cesium iridium telluride CsIrTe₂ in P3̄m1, no. 164
functional: AK13
remark: doubtful
effective mass of electrons: 0.74 m_e

Au₄BC in P4/mmm, no. 123
functional: PET-OMat-S (machine-learned potential)
volume per atom: 15.4 Å3/atom

HgBe₅S₃Se₃ in P3m1, no. 156
functional: PBEsol
directional harmonic mean hole mass ⟨1/m_h*⟩⁻¹: 0.665 m_e
G_Hill: 45.29 GPa
isotropic Young's modulus in the Voigt–Reuss–Hill (VRH) scheme: 114.0 GPa
elastic stiffness coefficient c11: 138.7 GPa
elastic stiffness coefficient c12: 44.32 GPa

TiTaNb2 in F-43m
functional: PBEsol
density of states within about 0.2 eV of the Fermi energy: 1.755 states/eV per atom
⟨v_F⟩: 4.197 10⁵ m/s
G_Hill: 32.88 GPa
isotropic Young's modulus in the Voigt–Reuss–Hill (VRH) scheme: 92.69 GPa
elastic stiffness coefficient c11: 220.4 GPa
elastic stiffness coefficient c12: 146.2 GPa

sodium thallium telluride NaTlTe₂ in P4̄m2, no. 115
functional: r2SCAN
volume per atom: 39.8 Å3/atom

Bi₃O₄Br in P4/mmm, no. 123
functional: r2SCAN
low-frequency dielectric constant: 38.0

cadmium scandium indium nitride CdSc₂InN in P4/mmm, no. 123
functional: rev-vdW-DF2
volume per atom: 18.2 Å3/atom

lithium sodium bismuth bromide LiNa₂BiBr₆ in R3, no. 146
functional: r2SCAN
crystal density: 3.932 g cm⁻³
⟨d_NN⟩: 2.835 Å
cell parameter a: 7.150 Å
unit cell dimension c: 21.21 Å
mean distance d_avg of the 6 nearest atoms from the Li site: 2.815 Å